Computed values

Crystal	Symmetry	System	Functional	net magnetic moment μ [μB/atom]
CuZn2O3	Cm, No. 8	-	r2SCAN+rVV10	0.2
CoPdCu	P-3m1, No. 164	-0.75% biaxial strain in the (0001) plane	WC	0.6